{"formula": "Ba2In3Ga5", "sg": "P-4m2", "xc": "DFT-r2SCAN", "ρλ product along the least favorable axis [×10⁻¹⁶ Ω m²]": 49.2}
{"formula": "Ti2V3Cr", "sg": "R-3m", "xc": "DFT-r2SCAN", "ρλ product along the least favorable axis [×10⁻¹⁶ Ω m²]": 12.8, "degree of spin polarization of the current [%]": 9}
{"formula": "BaAg2Au9", "sg": "R-3m", "xc": "DFT-r2SCAN", "ρλ product along the least favorable axis [×10⁻¹⁶ Ω m²]": 20.4}
{"formula": "Y2Mg3Ni2", "sg": "C2/m", "xc": "DFT-r2SCAN", "ρλ product along the least favorable axis [×10⁻¹⁶ Ω m²]": 20.8}
{"formula": "Sc2Pt5Ga", "sg": "Pbam", "xc": "DFT-r2SCAN", "ρλ product along the least favorable axis [×10⁻¹⁶ Ω m²]": 21.4}
{"formula": "La3Cu4Ga4", "sg": "Immm", "xc": "DFT-r2SCAN", "ρλ product along the least favorable axis [×10⁻¹⁶ Ω m²]": 28.4}
{"formula": "Li4AgAl", "sg": "Immm", "xc": "DFT-r2SCAN", "ρλ product along the least favorable axis [×10⁻¹⁶ Ω m²]": 23.1}
{"formula": "Sc4ZrAl", "sg": "Cmmm", "xc": "DFT-r2SCAN", "ρλ product along the least favorable axis [×10⁻¹⁶ Ω m²]": 26.8}
{"formula": "LaMgPt4Ga2", "sg": "R-3m", "xc": "DFT-r2SCAN", "ρλ product along the least favorable axis [×10⁻¹⁶ Ω m²]": 24.9}
{"formula": "ordered Sc3SbTe0.5Se1.5", "sg": "C2/m", "xc": "DFT-r2SCAN", "ρλ product along the least favorable axis [×10⁻¹⁶ Ω m²]": 30.3}
{"formula": "Sc6PdZn5", "sg": "Cmmm", "xc": "DFT-r2SCAN", "ρλ product along the least favorable axis [×10⁻¹⁶ Ω m²]": 21.6}
{"formula": "Sc6Zn3Al", "sg": "P21/m", "xc": "DFT-r2SCAN", "ρλ product along the least favorable axis [×10⁻¹⁶ Ω m²]": 37.6}